Rb4Zn2PbSn (space group Amm2), neutral Sn-on-Pb antisite, 32-atom cell, from the pure elements | SOGGA (remark: doubtful: it includes the strain energy of another functional's geometry) | defect formation energy -0.30 eV
Ba₂CaUO₆ (space group P2₁/c, monoclinic), neutral V_U center, 40-atom cell | r²SCAN | net spin moment of the cell 6 μB | largest spin moment on one atom 0.855 μB
beta-zinc molybdenum oxide, Rh_Zn center, 1 in 4 | r²SCAN | net spin moment of the cell 1 μB | largest spin moment on one atom 0.336 μB
Y₆Si₂AsTe₃ (space group P1̄, triclinic), neutral V_Te center (site 2 of 2), 36-atom cell | MS0 | density of states within about 0.4 eV of the Fermi level 0.276 states/eV per atom
kagome-staircase nickel orthovanadate, Li_V center, 1 in 4 | r²SCAN | net spin moment of the cell 10 μB | largest spin moment on one atom 1.630 μB
Sc6RuGe2 (space group P-62m) | PET-MAD-S 1.6 (machine-learned potential) (remark: without LO-TO splitting) | top optical phonon 273 cm⁻¹
CaPtPdGa₂ (space group I4̄m2, tetragonal), Sn_Ga center, 1 in 10 | WC (remark: doubtful: it includes the strain energy of another functional's geometry) | substitution energy 0.49 eV
NbMoSe₂Te₂ (space group Cm, monoclinic) | HSE06+D3(BJ) | calculated band gap 0.00 eV
BaLaFeO₄(100) surface (space group I4mm, tetragonal), 7.5 Å film | HSE06 | net moment 0.71 μB per atom
Sc₁₂Te₁₁BrS₁₂ (space group Imm2, orthorhombic) | LDA | density of states within about 0.4 eV of the Fermi level 0.334 states/eV per atom
Ca₂Pd₆Sn(0001) surface (space group P3̄m1, trigonal), 11.9 Å film | WC (remark: doubtful: it includes the strain energy of another functional's geometry) | surface energy 1.08 J/m²
TiAl₂(100) surface (space group Pmmn, orthorhombic), 4.6 Å film | LDA | density of states within about 0.2 eV of the Fermi level 1.114 states/eV per atom
ordered InP₀.₅As₀.₅ (space group Cm, monoclinic), C_P center (site 1 of 4), 1 in 8 | r²SCAN+D4 | substitution energy 3.38 eV
hexagonal perovskite Ba₅Ta₄O₁₅, Nb_Ba center (site 1 of 3), 1 in 5 | DD-RSH-CAM (remark: doubtful) | calculated widest gap near the Fermi level 2.506 eV [lab value: undoped Ba5Ta4O15 (layered perovskite type, P-3m1): band gap = 3.9 eV (powder)]
SrCuGa₂Al(100) surface (space group I4̄m2, tetragonal), 10.5 Å film | MACE-MPA-0 (machine-learned potential) | surface energy 0.86 J/m²
BaB₂GeO₆ (space group R3̄, rhombohedral), P_O center, 1 in 24 | SevenNet-0 (machine-learned potential) | substitution energy 5.83 eV
In4AlP2As3 (space group Cm), (010) surface, 6.3 Å film | PBEsol | ionization potential 5.17 eV
potassium germanium trichloride (space group P2₁/m, monoclinic), Sb_Ge center, 1 in 6 | HSE06 | lattice constant a 5.730 Å | lattice constant b 7.129 Å | lattice constant c 8.263 Å | mean distance from the doped site to its 3 nearest neighbours 2.590 Å | change in volume per atom 2.465 %
Ti2Pd2InGa (space group P-6m2) | HISS | density of states within about 0.4 eV of the Fermi level 0.471 states/eV per atom
BaAu₂InSn (space group I4̄m2, tetragonal) | PBEsol | energy of formation -0.59 eV per atom
K₂LaO₆I (space group Fm3̄m, cubic), neutral Iᵢ center, 40-atom cell, from the pure elements | HSE06 (remark: doubtful: it includes the strain energy of another functional's geometry) | defect formation energy 7.34 eV
CdMgHg₂S₃Se (space group Pm, monoclinic) | r²SCAN | density 5.717 g/cm³ | mean distance to the nearest neighbour 2.524 Å | lattice constant a 7.208 Å | lattice constant b 4.192 Å | lattice constant c 7.271 Å | β of the conventional cell 109.5 °
MgCdZn₂S₄ (space group P3m1, trigonal), In_Cd center, 1 in 4 | PBEsol | substitution energy 1.11 eV
Ga₈P₃As₂Sb₃ (space group P3m1, trigonal), neutral Sb_P center (site 3 of 3), 48-atom cell, from the pure elements | r²SCAN | defect formation energy 0.47 eV